Computed values

We ran r²SCAN on HfAg (P4/nmm, tetragonal) and found that its absorption of a small sphere in water (400 to 700 nm) is 11 μm²/μm³ and its absorption of a small sphere in water (700 to 1350 nm) is 3.9 μm²/μm³. When Sr3GeS4 (Pmn21) is calculated with r²SCAN+rVV10, the electron density of states mass is 1.3 m_e, the effective density of conduction states at 300 K is 3.9e+19 per cm³, the distance to the next conduction band is 0.00 eV, the hole mass is 0.68 m_e, the hole density of states mass is 1.2 m_e and the effective density of valence states at 300 K is 3.3e+19 per cm³. We ran HSE on NaHg(SO4)F (C2/c) and found that its calculated band gap is 3.71 eV. When RuSbAs (Pmn2₁, orthorhombic) is calculated with r²SCAN, the volume is 19.1 Å³ per atom. We ran r²SCAN on Co₂AlSi (P4/mmm, tetragonal) (remark: metallic, and in good metals electrons carry most of the heat) and found that its bulk over shear modulus is 1.75, its longitudinal sound speed is 7.63 km/s, its transverse sound speed is 4.34 km/s, its mean sound speed is 4.83 km/s, its Debye temperature is 650 K and its minimum lattice thermal conductivity is 1.9 W/(m K). We ran r²SCAN+rVV10 on K₃Y₂PaTe₆ (C2/m, monoclinic) and found that its magnetisation is 0.053 T and its spin polarisation at Fermi level is 74 %. When BiNpO4(OH)2 (P-1) is calculated with HSE, the calculated least direct gap is 2.45 eV, the calculated band gap with spin-orbit coupling is 2.04 eV and the calculated least direct gap with spin-orbit coupling is 2.08 eV. When YRhPdSn (F4̄3m, cubic) is calculated with r²SCAN, the mean Bader basin volume (Y) is 13.6 Å³, the mean Bader basin volume (Rh) is 21.1 Å³, the mean Bader basin volume (Pd) is 19.9 Å³ and the mean Bader basin volume (Sn) is 20.0 Å³.